DFT results

Crystal  Space group  Case  Method  Change of the cell's net moment with one Ga atom added [μB]
Ti3Se  No. 63  Ga in an interstitial position  r2SCAN  0.00